Simulation summary

PBE+D3(BJ) gives MnBi2Se2Te2 in R-3m a volume per atom of 28.0 Å³/atom.